AgZn2InTe4 [#121] was studied in r2SCAN+rVV10, where its number of electrons in occupied 4d states per Ag atom equals 9.9, its occupied Ag 4d band center relative to the valence band maximum equals -3.75 eV, its number of electrons in occupied 3d states per Zn atom equals 10, its occupied Zn 3d band center relative to the valence band maximum equals -7.09 eV, its number of electrons in occupied 5s states per In atom equals 1.1 and its occupied In 5s band center relative to the valence band maximum equals -6.31 eV.

CoPt12Cu3 [P4/mmm] was studied in r²SCAN, where its number of electrons in occupied 3d states per Co atom equals 7.5, its centre of gravity of the occupied Co 3d states with respect to the Fermi energy equals -2.90 eV, its number of electrons in occupied 5d states per Pt atom equals 9.0, its centre of gravity of the occupied Pt 5d states with respect to the Fermi energy equals -3.50 eV, its number of electrons in occupied 3d states per Cu atom equals 9.7 and its centre of gravity of the occupied Cu 3d states with respect to the Fermi energy equals -2.32 eV.

CmAlH6 [#166] was studied in r²SCAN, where its occupation number n_6d per Cm atom equals 2.0, its center of gravity of occupied Cm 6d states relative to the valence band edge E_v equals -3.18 eV, its occupation number n_5f per Cm atom equals 7.2, its center of gravity of occupied Cm 5f states relative to the valence band edge E_v equals -2.14 eV, its number of electrons in occupied 3p states per Al atom equals 1.7 and its occupied Al 3p band center relative to the valence band maximum equals -3.68 eV.

MnNbTe4 [#10] was studied in r2SCAN+rVV10, where its number of electrons in occupied 3d states per Mn atom equals 5.5, its centre of gravity of the occupied Mn 3d states with respect to the Fermi energy equals -3.41 eV, its number of electrons in occupied 4d states per Nb atom equals 4.2, its centre of gravity of the occupied Nb 4d states with respect to the Fermi energy equals -2.61 eV, its number of electrons in occupied 5s states per Te atom equals 1.8 and its centre of gravity of the occupied Te 5s states with respect to the Fermi energy equals -11.25 eV.

Within r2SCAN+rVV10, TeSe [#139] is found to have a number of electrons in occupied 5s states per Te atom of 1.9, a centre of gravity of the occupied Te 5s states with respect to the Fermi energy of -11.69 eV, a number of electrons in occupied 5p states per Te atom of 3.7, a centre of gravity of the occupied Te 5p states with respect to the Fermi energy of -3.74 eV, a number of electrons in occupied 4p states per Se atom of 4.3 and a centre of gravity of the occupied Se 4p states with respect to the Fermi energy of -3.29 eV.

Within r²SCAN, SrYPd2Al4 [#38] is found to have a number of electrons in occupied 4d states per Y atom of 2.0, a centre of gravity of the occupied Y 4d states with respect to the Fermi energy of -2.05 eV, a number of electrons in occupied 4d states per Pd atom of 9.3, a centre of gravity of the occupied Pd 4d states with respect to the Fermi energy of -3.98 eV, a number of electrons in occupied 3p states per Al atom of 2.3 and a centre of gravity of the occupied Al 3p states with respect to the Fermi energy of -2.66 eV.

Y3Sn7 [#65] was studied in r²SCAN, where its number of electrons in occupied 4d states per Y atom equals 2.2, its centre of gravity of the occupied Y 4d states with respect to the Fermi energy equals -2.50 eV, its number of electrons in occupied 5s states per Sn atom equals 1.5, its centre of gravity of the occupied Sn 5s states with respect to the Fermi energy equals -7.21 eV, its number of electrons in occupied 5p states per Sn atom equals 2.6 and its centre of gravity of the occupied Sn 5p states with respect to the Fermi energy equals -2.90 eV.

Within r²SCAN, Sc3IrSi3 [C2/m] is found to have a number of electrons in occupied 3d states per Sc atom of 1.9, a centre of gravity of the occupied Sc 3d states with respect to the Fermi energy of -1.99 eV, a number of electrons in occupied 5d states per Ir atom of 8.1, a centre of gravity of the occupied Ir 5d states with respect to the Fermi energy of -3.67 eV, a number of electrons in occupied 3p states per Si atom of 3.1 and a centre of gravity of the occupied Si 3p states with respect to the Fermi energy of -3.48 eV.

Within r²SCAN, IrAsO4 [#109] is found to have a number of electrons in occupied 2p states per O atom of 4.8 and a centre of gravity of the occupied O 2p states with respect to the Fermi energy of -5.78 eV.

Ti2VAl [#123] was studied in r²SCAN, where its number of electrons in occupied 3d states per Ti atom equals 3.0, its centre of gravity of the occupied Ti 3d states with respect to the Fermi energy equals -1.59 eV, its number of electrons in occupied 3d states per V atom equals 3.9, its centre of gravity of the occupied V 3d states with respect to the Fermi energy equals -1.64 eV, its number of electrons in occupied 3p states per Al atom equals 2.6 and its centre of gravity of the occupied Al 3p states with respect to the Fermi energy equals -2.77 eV.

Within r2SCAN+rVV10, CsK2AgI4 [#63] is found to have a number of electrons in occupied 5p states per I atom of 5.7 and an occupied I 5p band center relative to the valence band maximum of -1.06 eV.

Rh2SbAs [Pmc21] was studied in r²SCAN, where its number of electrons in occupied 4s states per As atom equals 1.7, its centre of gravity of the occupied As 4s states with respect to the Fermi energy equals -12.08 eV, its number of electrons in occupied 4p states per As atom equals 3.3 and its centre of gravity of the occupied As 4p states with respect to the Fermi energy equals -4.66 eV.

Bi2NiRhO8 [#10] was studied in r2SCAN+U, where its number of electrons in occupied 4d states per Rh atom equals 6.9, its centre of gravity of the occupied Rh 4d states with respect to the Fermi energy equals -3.66 eV, its number of electrons in occupied 2p states per O atom equals 4.9 and its centre of gravity of the occupied O 2p states with respect to the Fermi energy equals -3.57 eV.

CsPa2O6 [#227] was studied in r²SCAN, where its number of electrons in occupied 5p states per Cs atom equals 6.0, its centre of gravity of the occupied Cs 5p states with respect to the Fermi energy equals -6.81 eV, its number of electrons in occupied 6d states per Pa atom equals 1.6, its centre of gravity of the occupied Pa 6d states with respect to the Fermi energy equals -2.72 eV, its number of electrons in occupied 5f states per Pa atom equals 1.5 and its centre of gravity of the occupied Pa 5f states with respect to the Fermi energy equals -1.52 eV.

Within r2SCAN+rVV10, KCrP2Se7 [C2] is found to have a number of electrons in occupied 3p states per K atom of 6.0, an occupied K 3p band center relative to the valence band maximum of -13.72 eV, a number of electrons in occupied 3d states per Cr atom of 4.7, an occupied Cr 3d band center relative to the valence band maximum of -1.82 eV, a number of electrons in occupied 3p states per P atom of 3.0 and a number of electrons in occupied 4p states per Se atom of 4.5.

Within r²SCAN, V2CoGe [#11] is found to have a number of electrons in occupied 4p states per Ge atom of 3.3 and a centre of gravity of the occupied Ge 4p states with respect to the Fermi energy of -4.23 eV.